Q: What does hybrid DFT (HSE06) give for Mg on B's site next to Si on B's site in h-BN (P63/mmc) (at the measured lattice, charge +1, spin 1/2, about C1 symmetry, nucleus: N with 3 B at 1.44 to 1.45 Å, 2.39 Å from the atom with the most spin)?
A: The principal ¹⁴N hyperfine value (smallest in size) is 6.10 MHz, the principal ¹⁴N hyperfine value (middle in size) is 6.29 MHz, the principal ¹⁴N hyperfine value (largest in size) is 14.0 MHz and the core-polarization part of the isotropic ¹⁴N hyperfine coupling is -2.33 MHz.

Task: estimate the hybrid DFT (HSE06) result for the beryllium-indium pair (Be$_{Ga}$–In$_{Ga}$) in gallium mononitride (charge 0, spin 1/2, about C1 symmetry, nucleus: N with 4 Ga at 1.95 Å, 2.99 Å from the atom with the most spin).
Answer: principal ¹⁴N hyperfine value (smallest in size) 1.72 MHz, principal ¹⁴N hyperfine value (middle in size) 1.76 MHz, principal ¹⁴N hyperfine value (largest in size) 9.41 MHz and core-polarization part of the isotropic ¹⁴N hyperfine coupling -2.46 MHz

Q: What does hybrid DFT (HSE06) give for the zinc-zirconium pair (Zn$_{Al}$–Zr$_{Al}$) in aluminium nitride (charge +1, spin 1/2, about Cs symmetry, nucleus: N with 3 Al at 1.85 to 1.88 Å and 1 Zn at 1.96 Å, 3.3 Å from the atom with the most spin, mean of 2 alike)?
A: The principal ¹⁴N hyperfine value (smallest in size) is -0.74 MHz, the principal ¹⁴N hyperfine value (middle in size) is -0.80 MHz, the principal ¹⁴N hyperfine value (largest in size) is 8.27 MHz and the core-polarization part of the isotropic ¹⁴N hyperfine coupling is -2.90 MHz.

Task: estimate the hybrid DFT (HSE06) result for B on Si's site next to O on N's site in Si2N2O (Cmc21) (charge -1, spin 1/2, about C1 symmetry, nucleus: N with 1 B at 1.54 Å and 2 Si at 1.69 to 1.71 Å, 1.54 Å from the atom with the most spin) (remark: this charge is never the stable one).
Answer: principal ¹⁴N hyperfine value (smallest in size) 48.8 MHz, principal ¹⁴N hyperfine value (middle in size) 49.3 MHz, principal ¹⁴N hyperfine value (largest in size) 55.9 MHz and core-polarization part of the isotropic ¹⁴N hyperfine coupling -0.51 MHz